Q: What does r2SCAN meta-GGA give for chalcopyrite CuBSe2 in I-42d?
A: The volume is 16.9 Å³/atom.

Task: estimate the r2SCAN meta-GGA result for GaBN2 in P21.
Answer: density 4.54 g/cm³, energy above competing phases 46 meV/atom and cohesive energy 5.62 eV/atom

Task: estimate the r2SCAN meta-GGA result for Li₃FeN₂ in I4̄2d.
Answer: net magnetic moment 0.00 μB/atom

Task: estimate the r2SCAN meta-GGA result for Mg3Ru2In5 in Pmm2.
Answer: density 6.55 g/cm³, energy above competing phases 149 meV/atom, cohesive energy 3.01 eV/atom and states at Fermi level 0.60 per eV per atom

Task: estimate the HSE06 hybrid DFT result for Cs₁₂Pb₁₂B₁₂Se₃₇ in P1.
Answer: theoretical least direct gap 2.72 eV and theoretical band gap with spin-orbit coupling 2.38 eV

Task: estimate the r2SCAN meta-GGA result for V₂Mn₂C₃ in Cmcm.
Answer: volume 9.5 Å³/atom

Q: What does r2SCAN+rVV10 give for BiAsS₃ in P2₁2₁2₁?
A: The formation energy is -0.28 eV/atom.

Task: estimate the r2SCAN+U result for Y2Ni2O5 in Pmc21.
Answer: volume 11.3 Å³/atom

Q: What does PBEsol+DMFT at 600 K with a fixed double counting, paramagnetic give for FePd₅Si₃ in Amm2 (double counting: fixed, bands: pbesol, kelvin: 600)?
A: The paramagnet's gap by DMFT is 0.0 eV, the mass enhancement by DMFT is 3.07, the electronic heat capacity coefficient γ by DMFT, per formula unit is 44.2 mJ/(mol K²), the paramagnet's largest lasting local moment along one axis by DMFT is 1.41 μB and the largest instantaneous local moment along one axis by DMFT is 2.04 μB.

Q: What does r2SCAN meta-GGA give for Li₅NiN₂ in P6/mmm?
A: The volume is 10.8 Å³/atom.

Q: What does r2SCAN meta-GGA give for YV₅Co₃ in I4/mmm?
A: The formation energy is -0.04 eV/atom.

Q: What does r2SCAN+rVV10 give for Sc₂Si₅Sb₃ in P3m1 (spin-unpolarized)?
A: The volume is 23.6 Å³/atom.